DFT results

BiCa4OSb (#63) by LDA (remark: doubtful: it includes the strain energy of another functional's geometry) => E_mix (ref. Ca4Sb2O and Ca4Bi2O, both I4/mmm) 1.029 meV/atom